Computed values

When Zn substituting for In (next to 3 As and 1 Sb) in CuPt-ordered In2AsSb (space group R3m) (1 in 14) is calculated with SevenNet-0 (machine-learned potential), the ΔE_sub is 0.01 eV.
When the (10-10) surface of Al2InGaO6 (space group P-3m1) (10.9 Å film) is calculated with DFT (LDA), the valence band maximum below the vacuum level is 6.16 eV.
When a (110) slab of tetragonal scandium gallium aluminum nitride (ScGaAlN3) (space group I4mm, tetragonal) (4.3-Å-thick slab) is calculated with DFT (LDA) (remark: doubtful: it includes the strain energy of another functional's geometry), the γ_surf is 1.26 J m-2.
We ran PW91 on a neutral Sn vacancy (site 2 of 2) in trigonal tin silicide (SnSi2) (space group P3m1, trigonal) (24 atoms/cell) and found that its total magnetization of the cell is 0.000 μB and its highest spin moment of any atom is 0.000 μB.
When orthorhombic scandium niobium silicide (ScNbSi2) (space group Pmn21, orthorhombic) is calculated with DFT-PBE, the atomic volume is 16.6 Å^3/atom.
When cubic Li8Se3S (space group Pm-3m, cubic) is calculated with DFT-PBEsol, the harmonic mean of the directional hole effective masses is 0.587 m_0, the Voigt–Reuss–Hill shear modulus is 28.38 GPa, the Young's modulus (Voigt–Reuss–Hill average) is 67.69 GPa, the highest phonon frequency at q = 0 for the cell used in the calculation is 477.8 cm^-1, the enthalpy of mixing ΔH_mix from the Fm-3m end members Li2Se and Li2S is 4.606 meV atom⁻¹ and the Poisson's ratio (Voigt–Reuss–Hill average) is 0.193.
When Si substituting for P in Al4PAsSb2 (space group R3m) (1 in 4) is calculated with DFT-PBE, the ΔE_sub is 1.61 eV.
We ran PET-OMat-S (machine-learned potential) on the trigonal GaAlPSb(11-20) surface (space group P3m1, trigonal) (4.1-Å-thick slab) and found that its γ_surf is 0.37 J m-2.